First-principles data

crystal  case  functional  remark  result
Nb_Ti in TiSi₂(131) (C54 phase, Si/Ti termination, site depth 2.8 Å)  axis convention a < b < c  BEEF-vdW on rescaled rev-vdW-DF2 geometries  the same calculation in rev-vdW-DF2 missed its lab check on pure metals  substitution energy (Nb taken from solid Nb, Ti returned to solid Ti) -0.03 eV; segregation energy (from the like site 4.6 Å deep, negative if this site is favored) -0.01 eV
Mg in place of one Ti atom 0.8 Å below the Si/Ti-terminated TiSi(210) surface  axes b < c < a  rev-vdW-DF2  this method missed its lab check on pure metals  substitution energy (Mg taken from solid Mg, Ti returned to solid Ti) 1.34 eV; segregation energy (from the like site 5.1 Å deep, negative if this site is favored) -0.96 eV